1. Ce2In (space group P63/mmc): r2SCAN volume 30.4 Å³ per atom
2. Tl3PaSn2S6 (space group C2/m): r2SCAN+rVV10 electron density of states mass 8.0 m_e, effective density of conduction states at 300 K 5.6e+20 per cm³, distance to the next conduction band 0.07 eV, hole mass 0.76 m_e, hole density of states mass 2.5 m_e, effective density of valence states at 300 K 9.8e+19 per cm³
3. Ti2VAu (space group P42/mmc): r2SCAN elastic constant (C11) 272 GPa, elastic constant (C12) 93.5 GPa, elastic constant (C13) 77.1 GPa, elastic constant (C33) 282 GPa, elastic constant (C44) 67.6 GPa, elastic constant (C66) 64.3 GPa
4. VW6Mo (space group P4/mmm): r2SCAN shear modulus 142 GPa, Young's modulus 368 GPa, Poisson ratio 0.30, density 16.7 g/cm³, hydrostatic bulk modulus 300 GPa, universal anisotropy index 0.08